First-principles data

Si28B6P4O75 model of BPSG with three B and two P for every 14 Si, reaction B-O + CH3OH → B-OCH3 + H-O of one molecule with one B-O bond, at one 1.36 Å bond picked as typical, with the attacked B bonded to 3 O, and the leaving O to 1 B and 1 Si at an angle of 124° to the bond by r2SCAN on r2SCAN+rVV10 geometries (remark: the same calculation in r2SCAN+rVV10 missed its lab check on reaction energies; the glass is a bond-switching model) => reaction energy (from the free gas and the empty glass, negative if favourable) 0.34 eV
HZO (HfZrO4) (Pc), W substituting for Hf adjacent to N substituting for O, polar orthorhombic phase, Hf and Zr in alternate (001) planes, charge -1, spin 1, on the O site with 2 Hf and 2 Zr at a mean 2.19 Å, about C1 symmetry, nucleus: Zr with 6 O at 2.07 to 2.27 Å and 1 N at 2.09 Å, 3.4 Å from the atom with the most spin by r2SCAN on HSE06 geometries => net spin on the atom (in its Voronoi cell) 0.015 electrons
adsorbate-free rutile-type SnO2(110), ligand transfer O* + MoF6 → O-MoF5* + F*, which hands F to a top Sn atom (originally bonded to 5 O), 1.29 nm² cell by ωB97M-V//r2SCAN+rVV10 (remark: not checked against measurements; sensitive to the slab's thickness) => adsorption energy before reaction (negative if bound) -1.74 eV, reaction energy (from the separated reactants to the product) -2.10 eV, reaction energy (from the separated reactants to the product, at the best site found) -2.54 eV
the reaction N2H4* → 2 NH2* on Ir(111) precovered with 1.9 (EtCp) per nm², 1.61 nm² cell by RPBE//rev-vdW-DF2 (remark: not checked against measurements) => reaction energy (each species adsorbed separately) -0.28 eV
Ge(100)-(2×1), with one SH and one H on each dimer, and every SH on the same side of the row, surface S atom (bonded to H and Ge, and to Hf of the adsorbate; level with the adsorbate-free surface's top heavy atom) beside the adsorbed product of the step S-H* + HfCl4 → S-HfCl3* + HCl, coverage 0.78 per nm² by HSE06 ΔSCF on r2SCAN+rVV10 geometries (remark: its lab check passed, but had no case like this; the product may have lower forms) => core-level S 2p3/2 binding energy (from the vacuum level of the adsorbate-free surface, calibrated to one measured line) 168.00 eV
surface reaction Rh(CH2CHCH2)3_ads → Rh(CH2CHCH2)2(CH2CHCH)_ads + H_ads on single-crystal Rh(111) by harmonic transition-state theory on rev-vdW-DF2 (remark: this method missed its lab check on barriers; the barrier may be far too high, as the path may not begin at the reactant's lowest pose; it probably has a faster way to split) => log10 of the forward rate constant in s⁻¹ (200 °C) 2.1, log10 of the forward rate constant in s⁻¹ (300 °C) 4.1, log10 of the forward rate constant in s⁻¹ (400 °C) 5.5
surface reaction NbCl5* + H* ⟶ NbCl4* + HCl* over Si-terminated NbSi2(10-12) with 9.8 nm⁻² of preadsorbed H, 1.53 nm² cell by harmonic transition-state theory on rev-vdW-DF2 (remark: this method missed its lab check on clean surfaces' barriers; the surface itself rearranges; the layer rearranges into a higher form than its reference, and a lower one may exist; may be too fast, as any rise to the separated fragments isn't counted) => log10 of the forward rate constant in s⁻¹ (200 °C, per site at unit coverages) -3.5, log10 of the forward rate constant in s⁻¹ (300 °C, per site at unit coverages) -0.4, log10 of the forward rate constant in s⁻¹ (400 °C, per site at unit coverages) 1.7
a-In-Ga-O (cation ratio In:Ga = 3:1), 10 O atoms (those within 4 Å of the defect) at interstitial H (charge -1; as H on metal; nearest metals In at 1.8 Å, In at 2.1 Å, In at 2.8 Å, In at 2.9 Å and In at 3.5 Å) by r²SCAN (remark: not checked against measurements; a learned potential made the glass; usually not the lowest form at this charge; without the cell's charged background, about 0.2 eV higher per unit of positive charge) => mean initial-state O 1s binding-energy shift (relative to the same atoms without the defect) 0.00 eV